DFT results

At the PET-OMat-S (machine-learned potential) level, YScGaN$_3$ (space group Cmmm, no. 65) shows an average volume per atom of 12 Å3/atom.